copper [Fm-3m], S atom adsorption on the (111) surface, unreconstructed, with the A step (close-packed, with a square microfacet), on the vicinal (557) surface with terraces 12.4 Å wide, one S per 7.6 Å of step, with S in the terrace's middle, in an hcp hollow, bonded to 3 Cu of the terrace by DFT (PBEsol) (remark: converged only to about 0.04 eV) → change in the work function from the clean surface's 0.18 eV
ruthenium [P63/mmc], H atom adsorption on the (0001) surface, unreconstructed, with the A step (close-packed, with a square microfacet), on the vicinal (01-19) surface with terraces 10.5 Å wide on average, between A and B steps in turn, one H per 8.1 Å of step, with H in the terrace's middle, in an fcc hollow, bonded to 3 Ru of the terrace by DFT (PBEsol) (remark: converged only to about 0.04 eV) → change in the work function from the clean surface's -0.04 eV